First-principles data

a-Si–As–Sb–Se (12 at.% Si, 17 at.% As, 27 at.% Sb and 44 at.% Se) was studied in r²SCAN with HSE06's shift (remark: a learned potential made the glass; this method failed a lab check: Tauc gap, between like materials), where its calculated Eg (Tauc) equals 1.19 eV. amorphous Hf43Al37Ti20 oxide was studied in r²SCAN with HSE06's shift (remark: a learned potential made the glass), where its calculated Eg (Tauc) equals 4.36 eV and its n at 633 nm equals 2.018.